Formula; Space group; Case; Method; IP [eV]
Zn3V2O8; Cmce; (130) surface; r2SCAN; 7.93